RaCo₃V₂O₁₀H₂ (R3̄m)
functional: r²SCAN+U
formation energy per atom: -2.01 eV per atom